Simulation summary

crystal & symmetry & case & functional & spin density integrated over the atom's Voronoi cell [electrons] \\
\hline
HfSiO4 & I41/amd & Al on Si's site next to a vacancy of O, charge 0, spin 1/2, about Cs symmetry, nucleus: Hf with 8 O at 2.11 to 2.28 Å, 3.63 Å from the atom with the most spin & DD-PBE0 on HSE06 geometries & 0.007 \\
tetragonal rutile SnO$_{2}$ & - & nearest-neighbor In$_\text{Sn}$–In$_\text{Sn}$ pair, charge -1, spin 1/2, about Cs symmetry, nucleus: Sn with 6 O at 2.01 to 2.12 Å, 2.12 Å from the atom with the most spin & DD-PBE0 on HSE06 geometries & -0.006 \\
4H-SiC & - & Pt$_\text{Si}$, 4H polytype, charge +1, spin 1/2, on the hexagonal site of Si, about Cs symmetry, nucleus: C with 4 Si at 1.88 to 1.89 Å, 4.79 Å from the atom with the most spin & r2SCAN on HSE06 geometries & 0.023 \\
alpha-Al2O3 & R-3c & Ca on Al's site next to Zr on Al's site, charge +1, spin 1/2, about C1 symmetry, nucleus: Al with 6 O at 1.85 to 1.98 Å, 1.87 Å from the atom with the most spin & r2SCAN on HSE06 geometries & -0.004 \\